Computed values

crystal	symmetry	theory	result
Th4GeAsSe2	P2/m	r2SCAN+rVV10	average QTAIM atomic volume of Th 24.2 Å³; average QTAIM atomic volume of Ge 30.0 Å³; average QTAIM atomic volume of As 29.6 Å³; average QTAIM atomic volume of Se 29.1 Å³
Li2MnBr6	P-31m	r2SCAN+U+rVV10	average QTAIM atomic volume of Li 3.6 Å³; average QTAIM atomic volume of Mn 9.8 Å³; average QTAIM atomic volume of Br 34.7 Å³
CsLiI2	Cmc21	r2SCAN+rVV10	average QTAIM atomic volume of Cs 40.0 Å³; average QTAIM atomic volume of Li 4.1 Å³; average QTAIM atomic volume of I 56.8 Å³
tetragonal VO9H4P2	P4/ncc	r2SCAN+U	average QTAIM atomic volume of V 7.2 Å³; average QTAIM atomic volume of H 1.8 Å³; average QTAIM atomic volume of P 2.7 Å³; average QTAIM atomic volume of O 15.3 Å³
CsCl-type YTl	Pm-3m	r2SCAN	average QTAIM atomic volume of Y 18.5 Å³; average QTAIM atomic volume of Tl 35.5 Å³
SrIrAs2	Cmcm	r2SCAN	average QTAIM atomic volume of Sr 18.4 Å³; average QTAIM atomic volume of Ir 22.0 Å³; average QTAIM atomic volume of As 22.6 Å³
orthorhombic Fe3CoPt4 intermetallic	Pmma	r2SCAN	average QTAIM atomic volume of Fe 9.9 Å³; average QTAIM atomic volume of Co 10.3 Å³; average QTAIM atomic volume of Pt 17.6 Å³
Mg2SiS4	I-42m	r2SCAN	average QTAIM atomic volume of Mg 6.5 Å³; average QTAIM atomic volume of Si 5.7 Å³; average QTAIM atomic volume of S 36.3 Å³